DFT results

When Mo(NMe2)4 adsorbed on amorphous SiO2 with 4.1 F per nm² (intact molecule, surface coverage 0.69 nm^-2) is calculated with r2SCAN+rVV10 (remark: not checked against measurements; one small patch, and a learned potential made the glass; the surface is metastable, as it has a lower form; at best metastable, as a reacted form is lower in r2SCAN+rVV10), the E_slab+ads − E_slab − E_ads,free is -0.82 eV.
We ran RPA@PBEsol//r2SCAN+rVV10 on AlMe2Cl adsorbed on chlorinated monoclinic HfO2(-111), with 2.3 terminal Cl and 6.9 bridging Cl per nm² (intact molecule, surface coverage 0.76 nm^-2) (remark: not checked against measurements; counts from the monomer, though the vapour can be largely dimers) and found that its E_slab+ads − E_slab − E_ads,free is -0.65 eV.